Calculated properties

YMn2B2 (I4/mmm, #139), Ga_B defect, 1-in-10 replacement / DFT-PBEsol / substitution energy E_sub 1.08 eV
Pt6CuSb (P4/mmm, #123), Co_Pt defect (next to 4 Cu and 8 Pt), 1-in-24 replacement / DFT-r2SCAN / substitution energy E_sub 0.04 eV
BaZn2Ga6 (P4/mmm, #123), Al_Ga defect (10-fold site), 1-in-24 replacement / DFT (LDA) (remark: doubtful: it includes the strain energy of another functional's geometry) / substitution energy E_sub -0.10 eV
In4Se3S (P63mc), As substituting for S, 1 in 6 / MS0 (remark: doubtful: it includes the strain energy of another functional's geometry) / substitution energy E_sub 1.69 eV
La2RuNi3Si4 (P-4m2, #115), Cu_Ru defect, 1-in-4 replacement / DFT-r2SCAN / substitution energy E_sub 1.04 eV
LaYAl2 (P4/mmm), Pb substituting for Al, 1 in 16 / optB88-vdW (remark: doubtful: it includes the strain energy of another functional's geometry) / substitution energy E_sub 0.11 eV
AlTiNbO6 (Cc, #9), Cd_Al defect, 1-in-4 replacement / BEEF-vdW (remark: doubtful: it includes the strain energy of another functional's geometry) / substitution energy E_sub 5.83 eV
sodalite-type tetracalcium trialuminate, Ti_Al defect, 1-in-12 replacement / DFT-r2SCAN / substitution energy E_sub 1.70 eV
MgBi4O8 (P-1, #2), N_O defect (next to 3 Bi), 1-in-16 replacement / DFT (LDA) (remark: doubtful: it includes the strain energy of another functional's geometry) / substitution energy E_sub 3.89 eV
stannite Cu2ZnSiTe4, S_Te defect, 1-in-16 replacement / optPBE-vdW (remark: doubtful: it includes the strain energy of another functional's geometry) / substitution energy E_sub -0.63 eV
Sn3Ge2 (Cm), In substituting for Ge (next to 3 Ge and 1 Sn), 1 in 12 / DFT-PBEsol / substitution energy E_sub 0.01 eV
Ta3W5 (Im-3m, #229), Nb_Ta defect, 1-in-12 replacement / DFT-HSE06 / substitution energy E_sub 0.10 eV
SrRh6As4 (P-6m2, #187), Sb_As defect (9-fold site), 1-in-12 replacement / mBEEF (remark: doubtful: it includes the strain energy of another functional's geometry) / substitution energy E_sub 0.35 eV
Cs2LiPO4 (Cmc2_1, #36), Na_Li defect, 1-in-4 replacement / DFT-PBEsol / substitution energy E_sub 0.93 eV
Cu2CdSnTe4 (I-42m), Sr substituting for Cd, 1 in 4 / PET-OMat-S (machine-learned potential) / substitution energy E_sub -1.43 eV
TaMoRu3Pt3 (P-6m2, #187), Pd_Pt defect, 1-in-9 replacement / TM (remark: doubtful: it includes the strain energy of another functional's geometry) / substitution energy E_sub 0.50 eV
α-PbO2-type germania, Se_Ge defect, 1-in-8 replacement / PBEsol+D3(BJ) (remark: doubtful: it includes the strain energy of another functional's geometry) / substitution energy E_sub 4.44 eV
MgMoIr2 (P4/mmm, #123), W_Mo defect, 1-in-8 replacement / DFT-PBEsol / substitution energy E_sub -0.06 eV
Zr2AuAg (I4/mmm, #139), Zn_Ag defect, 1-in-8 replacement / DFT-PBEsol / substitution energy E_sub -0.33 eV
cubic titanium(III) fluoride, Hf_Ti defect, 1-in-8 replacement / DFT-PBEsol / substitution energy E_sub -0.16 eV
BaAu3Ge (C2/m, #12), Zn_Au defect (4-fold site), 1-in-18 replacement / DFT-r2SCAN / substitution energy E_sub 0.35 eV
NbWSi3C5 (P3m1, #156), vanadium atom occupying a niobium lattice site, 1-in-4 replacement / BLYP (remark: doubtful: it includes the strain energy of another functional's geometry) / substitution energy E_sub -0.20 eV
Nb2AsP (C2, #5), Bi_P defect (site 2 of 2), 1-in-9 replacement / DFT-r2SCAN / substitution energy E_sub 3.57 eV
IrRhZnAl (F-43m, #216), Ag_Rh defect, 1-in-8 replacement / DFT-PBEsol (remark: doubtful) / substitution energy E_sub 1.19 eV